formula	symmetry	theory	result
Hf3TiO8	I-42m	r2SCAN shifted to the HSE06 gap	n(0) 2.14; ε∞ 4.59; index of refraction at 589 nm 2.18; long-wavelength birefringence 0.104; optical birefringence at 589 nm 0.113; Abbe number 41
Cs2USe3	Cmcm	r2SCAN+rVV10 shifted to the HSE06 gap	n(0) 2.00; ε∞ 3.99; index of refraction at 589 nm 2.08; long-wavelength birefringence 0.100; optical birefringence at 589 nm 0.133; absorption threshold for vertical transitions at α = 1 μm⁻¹ 2.80 eV